Simulation summary

At the LAK on r2SCAN geometries level, a Ga atom (neighbours O at 1.84, 1.88, 1.88 and 1.93 Å; nearest metal Ga at 2.85 Å; 2.32 Å from the defect) at an O vacancy holding one H (charge 0; as H on metal; the missing O was bonded to 1 In and 2 Ga; nearest metals Ga at 1.8 Å, Ga at 2.3 Å, Ga at 3.1 Å, In at 3.4 Å and Ga at 3.5 Å) in amorphous In-Ga-Zn oxide (In:Ga:Zn = 1:2:1) (remark: not checked against measurements; a learned potential made the glass; the isotropic part lacks core polarization; this form is never the stable one in HSE06) shows an A_iso(⁶⁹Ga) of 51.0 MHz, a smallest-magnitude ⁶⁹Ga A-tensor principal value of 48.4 MHz, a ⁶⁹Ga hyperfine principal value (intermediate in magnitude) of 49.3 MHz and a largest-magnitude principal component of the gallium-69 hyperfine interaction of 55.3 MHz.

At the optB88-vdW//rev-vdW-DF2 level, adsorbed Al(CH3)F on the Al-terminated ZrAl3(110) slab in the D0₂₃ structure (remark: the same calculation in rev-vdW-DF2 missed its lab check) shows a formation energy relative to Al(s), CH4(g), HF(g) and H2(g) of -2.10 eV.

According to ωB97M-V//ωB97X-D3(BJ), the gas-phase ion-pair formation e⁻ + VCpF → VF⁺ + Cp⁻ + e⁻ (remark: not checked against measurements) has a 0 K thermochemical threshold energy of 10.09 eV.

According to HISS, F on O's site in amorphous Ga-Zn oxide (Ga:Zn = 1:2) (at an O site originally bonded to Ga at 1.85 Å, Zn at 2.01 Å, Zn at 2.01 Å, Zn at 2.10 Å, Fermi level at the conduction band minimum, against ½F2 and ½O2) (remark: a learned potential made the glass; not checked against measurements; one site in one model; may include the glass's own relaxation) has a defect formation energy, q = +1 of 0.32 eV and a defect formation energy, q = -1 of -0.31 eV.

According to r2SCAN + one-dimensional multiphonon theory with HSE06 coupling, V(O)-Sc(Hf) in ZrHfO4 (Pc, #7) (on the O site with 2 Hf + 2 Zr neighbours at a mean 2.19 Å, net spin 1 μB at charge 0 and 0 μB at charge -1, in a metastable form at charge 0) (remark: such values missed their lab check badly, and real capture can be far faster) has an electron capture cross section by direct multiphonon emission at room temperature for the defect in charge state 0 of 2.4e-16 cm².

According to HSE06, V(Ga)-Ca(Ga) in wurtzite GaN (P63mc, #186) (net spin 1 μB at charge -1 and 2 μB at charge -2, in a metastable form at charge -2) (remark: one charge is never the lowest (negative U); the pair isn't bound at some charges; from an extrapolated curve; such barriers missed their lab check, and real ones can be far lower) has a Marcus barrier for electron capture in charge state -1 of 0.19 eV, a hole capture barrier Eb (classical, CCD, initial charge state q = -2) of 1.61 eV and a Marcus hole-capture barrier, q = -2 of 1.10 eV.

At the HISS level, Ge(Si)-C(Si) in beta-Si3N4 (P63/m, #176) (net spin 0 μB at charge 0 and 1 μB at charge -1, in a metastable form at charge 0) (remark: such values missed their lab check) shows a reorganisation energy λ for q = 0, starting at the q = -1 equilibrium geometry of 1.62 eV, a Huang–Rhys S of the final charge state 0 after a vertical transition at the geometry of charge state -1 of 21, an effective phonon frequency ħΩ for charge state 0 in the 0/-1 configuration coordinate diagram of 73 meV, an effective phonon frequency ħΩ for charge state -1 in the 0/-1 configuration coordinate diagram of 42 meV and an emission FWHM at 0 K for hole capture in charge state -1 of 0.46 eV.

According to ωB97X-D3(BJ), the transition state of the gas-phase protolysis TaH2(CH3)Cl2 + H2 → TaH3Cl2 + CH4 (singlet path) has a length of the Ta-C bond being cleaved of 2.33 Å, a Ta–C Mayer BO (bond being broken) of 0.70, a H···H distance (breaking bond) of 0.99 Å, a Mayer bond order of the scissile H–H bond of 0.38, a r(Ta–H) for the bond being formed of 1.87 Å and a BO_Mayer(Ta–H) of the forming bond of 0.50.

At the r2SCAN level, a Zn atom (bonded to 4 O and 1 H; to 5 O without the defect; 1.93 Å from the defect) at interstitial H (charge -1; as H on metal; nearest metals Zn at 1.7 Å, Zn at 1.9 Å, In at 2.3 Å, Zn at 2.5 Å and Zn at 3.1 Å) in amorphous In-Ga-Zn oxide (In:Ga:Zn = 5:1:6) (remark: not checked against measurements; a learned potential made the glass; usually not the lowest form at this charge; includes a lasting rearrangement of the glass; without the cell's charged background, about 0.2 eV higher per unit of positive charge; with the core hole its sign may differ) shows an initial-state Zn 1s core-level binding energy shift relative to the Zn average in the defect-free film of 0.67 eV and a ΔEB(Zn 1s, initial state) with respect to the same site in the defect-free cell of 0.60 eV.

According to HSE06 (partly with r2SCAN force constants) + T-matrix and Boltzmann transport, Au on Ga's site in beta-Ga2O3 (C2/m) (octahedral Ga site, neutral, 1e20 defects/cm³, averaged over directions) (remark: the same calculation in r2SCAN missed its lab check) has a κ_lat at room temperature with the defects modeled as pure mass disorder of 13.6 W/(m K) and a lattice thermal conductivity at room temperature with defect scattering from force-constant changes only of 14.9 W/(m K).

According to r2SCAN+rVV10, a C atom (bonded to H and 2 C, and to W of the surface; C-C 1.50 to 1.52 Å, C-surface W 2.24 Å; one of 2 alike) of intact adsorbed RuCp2 on bare W(110) (coverage 0.88 per nm²) (remark: partly dissociated, with a bond stretched by over 18%) has an internuclear distance of the carbon-hydrogen bond of 1.09 Å and a z − z(top heavy atom of the adsorbate-free surface) of 2.1 Å.

At the r2SCAN level, the recoil ejection of F from the surface of initially bare amorphous HfO2, then with 0.8 HF per nm² added (kick along the outward normal to the F atom, which has 1 F-Hf bond to the surface and lies 0.21 Å below the highest atom, 1.19 nm² cell at 0 K) (remark: a learned potential made the glass) shows a length of the F-Hf bond anchoring it to the surface prior to recoil of 1.91 Å, a q(F) of the kicked atom (Bader partitioning, before recoil) of -0.70 e and an avg. Bader charge (bonded Hf neighbors, pre-kick) of 2.66 e.

According to rev-vdW-DF2, atomic H adsorbed on Al/Sc-terminated Al3Sc(111) precovered with 2.5 Me-amd per nm² (2.03 nm² cell, Me-amd: N,N'-dimethylacetamidinate) (remark: this method missed its lab check on clean surfaces) has a ΔE_form, H2(g) reference of -0.36 eV.

At the PBEsol level, m-HfO2 in P21/c with S replacing anions on 1.56% of anion sites (stress-free, Hf32O63S cell) shows a mean static k value at fixed strain of 19.0, an ε_min^S (static, smallest principal value) of 15.5, a middle principal static relative permittivity at fixed strain of 19.6 and a maximum principal value of the clamped static dielectric tensor (constant strain) of 21.8.

At the rev-vdW-DF2 level, the reaction Al(C2H5)2(dmap)* → Al(C2H5)(dmap)* + C2H5* on Al/Cu-terminated η2-CuAl(001) (axes b < c < a) (dmap: 1-dimethylamino-2-propoxide) (remark: this method missed its lab check; the barrier may be too low, as DFT didn't follow the whole path; the barrier may be far too high, as the path may not begin at the reactant's lowest pose) shows an activation energy (Ea) relative to the adsorbed reactant state of 0.51 eV and a transition-state energy relative to the gas-phase reactant of -1.60 eV.

According to PBE0-D3(BJ)/SMD//B3LYP-D4, the aqueous oxidation of the SiH-Si back bond at a corner site of an H-capped Si10 cluster modelling silicon (111), by H2O2 with NH3 (3 further explicit waters, etchant at 1 mol/L, its parts already together, multistep oxidation) (remark: this method missed its lab check) has a G(reactant complex) − G(separated reactants) at 25 °C of 32.3 kJ/mol, a ΔG‡(TS1) vs. separated reactants (Si–O formation, 25 °C) of 61.6 kJ/mol, a Gibbs energy change on forming the intermediate (bond not yet broken) from the isolated reactants at 25 °C of 47.4 kJ/mol, a Gibbs energy at 25 °C of the 2nd TS (forming bond Si–O, breaking bonds Si–Si and O–O) minus that of the separated reactants of 67.9 kJ/mol and a ΔG of the product complex vs. separated reactants (25 °C) of -412.8 kJ/mol.